[DFT-PBEsol] AuPd₂V (space group R3m), (112̄0) facet, 6.9 Å slab: work function φ = 4.68 eV